| Crystal | Symmetry | System | Theory | Remark | Result |
|---|---|---|---|---|---|
| interstitial F atom just below the stepped (211) surface of rhodium | - | 5.6 F/nm² adlayer (4 per cell), weakest-bound atom placed in its most stable position at most 2.15 Å beneath the surface, all others adsorbed | BEEF-vdW on rescaled rev-vdW-DF2 geometries | the same calculation in rev-vdW-DF2 missed its lab check on pure metals; metastable, as a structure with a displaced host atom lies lower | energy with respect to surface-adsorbed F 4.13 eV |
| Si-I | - | substitutional Bi paired with C in an interstitial position, spin magnetic moments of 1 and 0 μB in charge states 0 and -1, respectively | r2SCAN | such values missed their lab check | Franck–Condon relaxation energy in charge state 0 after a vertical transition from charge state -1 0.08 eV; Huang–Rhys factor in charge state 0, starting from the geometry of charge state -1 3.0; ħΩ (charge 0, 0/-1 configuration coordinate) 26 meV; Franck–Condon relaxation energy in charge state -1 after a vertical transition from charge state 0 0.08 eV; Huang–Rhys factor in charge state -1, starting from the geometry of charge state 0 3.0; ħΩ (charge -1, 0/-1 configuration coordinate) 26 meV |
| CuI(ads) → Cu(ads) + I(ads) on Al-terminated θ-CuAl2(001) with a preadsorbed Cu coverage of 21.9 nm⁻² | - | slab area 1.46 × 10⁻¹⁴ cm² per cell | harmonic transition-state theory on rev-vdW-DF2 | this method missed its lab check on clean surfaces' barriers; the layer has a lower arrangement that the search missed; the barrier may be far too high, as the path may not begin at the reactant's lowest pose; the surface itself rearranges; counts from the reactant's rearranged layer; the top may be too high, as its layer is in a higher form than the reactant's; the layer is metastable | log10 of the reactive sticking coefficient at 300 °C 0.0 |
| Ni-for-Al substitution at the Σ9 (221)[1-10] STGB of CsCl-type RuAl | - | solute on the Al site 2.6 Å away from the interface plane, boundary area of 0.80 nm² per solute atom | r2SCAN | not checked against measurements | ΔE_seg from a substitutional site in bulk RuAl (negative = attractive) -0.10 eV |
| Ga–N bond scission in Ga(OH)2(H2O)-NH2, a molecular model of GaN, via acidic hydrolysis with H3O⁺ in water | - | 1 M etchant, +3 explicit H2O, hydrolytic cleavage | B3LYP-D4/C-PCM | this method missed its lab check; the metal has fewer neighbors than in many solids, so may react far more easily than its film; the metal may hold too few waters; ωB97M-V's barriers on metals are below measured ones | Gibbs free energy increase at 25 °C between the two points that define the ωB97M-V barrier 60.5 kJ mol⁻¹ |
| bare Ir(111) | - | band of the up-and-down vibration of H bonded to three Ir (one mode per cell) at the reacting site before the step NMe2* + H* → HNMe2 (earlier: HNMe2 dissociates at a bond to H), 1.0 nm² cell | PBEsol | not checked against measurements | out-of-plane IR intensity per cell 0.1 km/mol |
| metal-ferroelectric-metal stack of (111)-oriented Pca2_1 ZrO2 and Ag(111) electrodes at zero bias | - | 6 cation layers thick, fcc Ag strained to match the film, abrupt interfaces, single domain, polarization referenced to cubic fluorite | PBEsol with a finer k-mesh on r2SCAN+rVV10 geometries | the same calculation in r2SCAN+rVV10 missed its lab check; the electrode is strained by up to 6.2%; includes any change in the interface's bonding | ΔΦ_B for electrons (P away from electrode − P toward electrode) 0.48 eV |
| removal of one chlorine atom from an isolated TeCl(NiPr2) molecule to leave Te(NiPr2) | - | - | ωB97M-V//ωB97X-D3(BJ) | not checked against measurements | ΔE_diss(0 K) 2.74 eV |
| fluorinated α-Al2O3 (0001) surface with an F coverage of 10.2 nm⁻² | - | reaction Al* + 3 F* + N2H4(g) → Al vacancy + AlF3(N2H4)(g) at a top Al atom (originally bonded to 3 F and 3 O), reconstructed surface, 1.37 nm² cell | r2SCAN+rVV10 | not checked against measurements; the surface has many rebuilt forms, and lower ones may exist | overall ΔE per removed atom 2.88 eV |
| MoF5* dissociation to MoF4* + F* on CH3/Mo(110) with 7.1 CH3 species/nm² | - | slab area 1.12 × 10⁻¹⁴ cm² per cell | optB88-vdW//rev-vdW-DF2 | the same calculation in rev-vdW-DF2 missed its lab check on clean surfaces' barriers; the layer rearranges into a higher form than its reference, and a lower one may exist; the barrier may be too high, as the path starts above the reactants' lowest state | forward activation barrier from the adsorbed reactant 0.51 eV |
| Al interstitial in a-Ge2As3Se5 | - | charge state +3, ground-state site in each structural model, averaged over models | r2SCAN | a learned potential made the glass; the guest binds to a flaw of the glass in some cells | Al Bader charge 2.13 e; total magnetic moment 0.0 μB |
| Ru(acac)2(CO)2 adsorbed on Ru(10-15) precovered with 5.9 NH per nm² | - | 1.69 nm² cell, acac: acetylacetonate | r2SCAN+rVV10//rev-vdW-DF2 | the same calculation in rev-vdW-DF2 missed its lab check on clean surfaces; the search may have missed a lower arrangement of the layer | surface binding energy of the adsorbate, E_b (negative if bound) -2.81 eV |
| amorphous In-Zn oxide (In:Zn = 1:2) | - | O atom (bonded to 4 Zn; 2.62 Å from the defect) at interstitial H (charge -1; as a hydroxyl; nearest metals Zn at 2.4 Å, Zn at 2.5 Å, Zn at 2.5 Å, Zn at 2.5 Å and In at 3.1 Å) | r2SCAN | such values missed their lab check; a learned potential made the glass; it may ionize in a larger cell; metals trap two of the electrons, and in HSE06 such forms are almost never as stable as charge +1; includes a lasting rearrangement of the glass | C_Q (e²qQ/h) of ¹⁷O -3.14 MHz; quadrupolar asymmetry 0.61 |
| bilayer of BiTeI (Te-Bi-I from the bottom) on BiTeI (I-Bi-Te from the bottom) sliding from AcB CbA to AcB AcB stacking | - | stacking notation starts at the bottom, capitals mark anions | optB86b-vdW | not checked against measurements; sensitive to the choice of valence shells | interlayer binding energy (in AcB AcB stacking) 20.52 meV/Å²; sliding barrier (out of AcB AcB stacking) 45.09 meV per unit cell; sliding barrier per area (out of AcB AcB stacking) 2.763 meV/Å²; sliding barrier (out of AcB CbA stacking) 14.57 meV per unit cell; peak interlayer shear stress (out of AcB AcB stacking) 530 MPa |
| m-HfO2 | - | Zr substitutional on Hf paired with N in an interstitial position, charge +2, spin 1/2, about C1 symmetry, nucleus: N with 2 O at 1.35 to 1.36 Å, 1 Zr at 2.40 Å and 3 Hf at 2.59 to 2.93 Å, part of the defect and with the most spin | r2SCAN on HSE06 geometries | in a test radical the isotropic part was over 25% off the all-electron value | isotropic hyperfine parameter A_iso of ¹⁴N 62.3 MHz; ¹⁴N anisotropic hyperfine constant b (A∥ = a + 2b) 42.9 MHz |
| amorphous indium gallium zinc oxide with an atomic ratio of In:Ga:Zn = 1:4:1 | - | O atom (bonded to 3 Ga; 2.92 Å from the defect) at an O vacancy holding two H (charge 0; as two H on metals; the missing O was bonded to 1 In, 1 Ga and 1 Zn; nearest metals Ga at 1.7 Å, Zn at 2.1 Å, In at 2.3 Å, Ga at 3.3 Å and Ga at 3.7 Å) | LAK on r2SCAN geometries | such values missed their lab check; a learned potential made the glass | C_Q (e²qQ/h) of ¹⁷O 5.45 MHz |
| β-Si3N4 | - | Hf substitutional on Si paired with a Mg substitutional on Si, spin magnetic moments of 1 and 0 μB in charge states -1 and -2, respectively | r2SCAN | from an extrapolated curve; such barriers missed their lab check, and real ones can be far lower | classical activation energy for hole capture at charge -2, from the CC diagram 0.10 eV; Marcus-theory energy barrier to hole capture, initial charge -2 0.05 eV |
| clean AlN(10-10) | - | C atom (in C6O5W; bonded to O and W; one of 4 alike) of reacted W(CO)6 (split into C6O5W (on Al and N) and O (on Al)), surface coverage 1.08 nm⁻² | r2SCAN on r2SCAN+rVV10 geometries | other products may be lower; less sure, as electrons probably drifted into a level that the hole pulls down | Q_Bader of C (final state, incl. core-hole charge) 0.32 e; extra electrons in the adsorbate's Bader volumes with the core hole relative to the ground state (overestimate of charge transfer) 0.33 |
| Gd-substituted m-phase Hf0.25Zr0.75O2 (P21/c) with a Gd cation fraction of 6.25% and a compensating O-vacancy fraction of 1.56% | - | zero stress, one Zr23Hf7Gd2O63 special quasirandom structure (SQS) | HSE06 | not checked against measurements | average ion-clamped dielectric constant ε_∞ 4.39 |
| free monolayer of h-BN | - | one impact of a neutral 25 eV F atom, incident along the normal, on a line that passes 0.71 Å from B at the top and 0.73 Å from N at the top, slab at 0 K, depths below the host's highest atom, negative above it | r2SCAN molecular dynamics | one trajectory, not a mean | E_k(slab) after 0.6 fs 0.00 eV; E_k(slab) after 4.5 fs 0.01 eV; E_k(slab) after 8.4 fs 0.06 eV; E_k(slab) after 12.4 fs 0.65 eV; E_k(slab) after 15.1 fs 4.02 eV; E_k(slab) after 20.8 fs 15.72 eV |
| a-InGaO (In:Ga = 1:5) | - | O atom (bonded to 3 Ga; 3.68 Å from the defect) at an O vacancy holding one H (charge +1; as H on metal; the missing O was bonded to 3 Ga; nearest metals Ga at 1.7 Å, Ga at 2.1 Å, Ga at 2.2 Å, Ga at 3.4 Å and Ga at 3.6 Å) | r2SCAN | such values missed their lab check; a learned potential made the glass; the structure isn't a minimum in HSE06 | C_Q (e²qQ/h) of ¹⁷O 5.10 MHz; quadrupolar asymmetry 0.68 |
| Al dangling bond (backed by three N) with added NH2 near the interface of Si3N4 on the polar faces of Al0.25Ga0.75N | - | 0.7 Å inside Al0.25Ga0.75N from interface 1, where its (0001) metal face meets Si3N4 | r2SCAN | one site in one model; the site was built around H, so may be tight; a lower structure may be missing; its depth differs with its charge; not checked against measurements | binding energy with respect to a gas-phase NH2 radical, positive when bound, with charge q = 0 before and after 3.59 eV; E_b (positive = bound) vs. free NH2 radical, E_F = E_VBM of Al0.25Ga0.75N 1.07 eV; binding energy of NH2 relative to the free radical (positive = bound), Fermi energy at the Al0.25Ga0.75N gap centre 2.52 eV; NH2 dissociation energy to the free NH2 radical, Fermi level at the conduction-band edge of Al0.25Ga0.75N 3.59 eV |
| clean Au(111) single-crystal surface | - | ordered monolayer of the carboxylic acid C12H24O3 (R-COOH → RCOO* + ½ H2, R = 11-hydroxyundecyl), Γ = 4.58 molecules nm⁻², 1/cell | rev-vdW-DF2 | without the herringbone reconstruction | number of gauche defects in the tails 0 per cell; average number of bonds formed with the substrate 2 per molecule; average O(molecule)–Au(surface) bond distance 2.24 angstrom |
| Al | Fm-3m | adsorbed atomic F on the (111) surface, unreconstructed, with the B step (close-packed, with a triangular microfacet), on the vicinal (332) surface with terraces 13.1 Å wide, one F per 8.5 Å of step, with F in the terrace's middle, bonded to 2 Al of the terrace | PBEsol | converged only to about 0.04 eV | work-function shift Δφ with respect to the clean surface 0.03 eV |
| a-InZnO (In:Zn = 1:3) | - | Zn atom (bonded to 4 O; 3.46 Å from the defect) at an O vacancy holding one H (charge -1; as H on metal; the missing O was bonded to 3 In and 1 Zn; nearest metals In at 1.6 Å, In at 2.0 Å, Zn at 2.3 Å, In at 2.7 Å and In at 3.6 Å) | HSE06 on r2SCAN geometries | such values missed their lab check; a learned potential made the glass; it may ionize in a larger cell; metals trap two of the electrons, and in HSE06 such forms are almost never as stable as charge +1 | ⁶⁷Zn quadrupolar coupling constant C_Q 25.8 MHz |
| ligand redistribution VOCl3(g) + SiH(CH3)3(g) → VH(O)Cl2(g) + SiCl(CH3)3(g) | - | - | transition-state theory with Eckart tunneling on ωB97M-V//ωB97X-D3(BJ) | not checked against measurements | log10 of the fraction of collisions leading to reaction at 100 °C (high-pressure limit) -15.5; log10 of the fraction of collisions leading to reaction at 200 °C (high-pressure limit) -13.4; log10 of the fraction of collisions leading to reaction at 300 °C (high-pressure limit) -12.0; log10 of the fraction of collisions leading to reaction at 400 °C (high-pressure limit) -11.1 |
| the gas-phase dissociative electron attachment e⁻ + YCl3(py) → YCl2(py)⁻ + Cl | - | py: pyridine | PBE0-D3(BJ)//ωB97X-D3(BJ) | not checked against measurements | thermochemical threshold at 0 K 3.26 eV |
| alpha-SnO | P4/nmm | Na on Sn's site next to interstitial H, charge 0, C1 symmetry, atom: the defect's Na, with 4 O and 1 H as neighbours | r2SCAN | - | largest wavenumber from the one-atom partial Hessian (rest of the lattice frozen) 275 cm^-1; Einstein wavenumber along the intermediate principal axis (all other atoms fixed) 196 cm^-1; ν̃_E (softest axis, all other atoms fixed) 164 cm^-1 |
| Co(CO)2 adsorbed on a silicon-terminated CoSi2(111) slab precovered with 2.7 cobalt atoms per nm² | - | slab area 1.12 × 10⁻¹⁴ cm² per cell | RPBE//rev-vdW-DF2 | the same calculation in rev-vdW-DF2 missed its lab check on clean surfaces; the program warned about an electronic state | E_f (vs. Co(s), CH4(g), H2O(g), H2(g)) 2.92 eV; change in adsorbate binding energy from the clean surface (positive = weakened, negative = strengthened) 0.17 eV |
| the first transition state in the aqueous cleavage of the Sn-O bond of Sn(OH)3-OSn(OH)3 (a cluster model of SnO2) by oxalic acid | - | 3 further explicit waters, etchant at 1 mol/L, a path on which the metal first binds the new group; at this point: Sn-O forms | B3LYP-D4/C-PCM | - | Sn–O_LG distance (LG: leaving group) 2.114 angstrom; magnitude of the imaginary wavenumber 34 cm^-1; length of the forming Sn–O bond 3.191 angstrom; angle of the bond being formed to the leaving-group bond 69 degrees |
| amorphous InGaZnO4 with 6.9 OH/nm² | - | band of the twist of SiH2 bonded to N and O (one mode per cell) at the reacting site before the step O-H* + O-SiH2(NEt2)* → (O)2SiH2* + HNEt2 (earlier: SiH2(NEt2)2 binds at O-H and loses NEt2 as HNEt2), computational cell 1.2 nm² in area | r2SCAN+rVV10 | such values missed their lab check in r2SCAN+rVV10; one small patch, and a learned potential made the glass | harmonic wavenumber 840 cm^-1 |
| a-GaZnO (Ga:Zn = 2:1) | - | O atom (bonded to 3 Ga; 3.44 Å from the defect) at an O vacancy holding one H (charge +1; as H on metal; the missing O was bonded to 2 Ga and 2 Zn; nearest metals Zn at 1.9 Å, Ga at 1.9 Å, Zn at 2.4 Å, Ga at 2.4 Å and Zn at 3.4 Å) | r2SCAN | such values missed their lab check; a learned potential made the glass | C_Q (e²qQ/h) of ¹⁷O 5.19 MHz; quadrupolar asymmetry 0.53 |